First-principles data

rhombohedral NiSnSb in R-3m
functional: HSE06
density of states N(E) averaged over approximately EF ± 0.2 eV: 0.413 states/eV per atom

tetragonal ordered W0.5Mo0.5 in P42/mmc
functional: r2SCAN+SOC
density of states N(E) averaged over approximately EF ± 0.2 eV: 0.420 states/eV per atom